Simulation summary

[r2SCAN + spin-orbit coupling] hexagonal AcBr3 (space group P63/m), valence-band holes: highest power factor over relaxation time (300 K) = 10 ×10¹⁰ W/(m K² s), highest power factor over relaxation time (600 K) = 19 ×10¹⁰ W/(m K² s), highest power factor over relaxation time (900 K) = 23 ×10¹⁰ W/(m K² s)
[DFT-r2SCAN] monoclinic SrZrGe2O7 (space group C2): largest longitudinal e = 0.87 C/m², largest longitudinal d = 7.1 pC/N, largest shear d = 15.0 pC/N, size of hydrostatic d = 2.9 pC/N, largest longitudinal g = 59.6 mV m/N, largest thickness coupling k2 = 3.6 %